Simulation summary

HSE06 run on LiBa2BiSe (space group No. 194) finished: calculated least direct gap = 1.90 eV, calculated band gap with spin-orbit coupling = 0.71 eV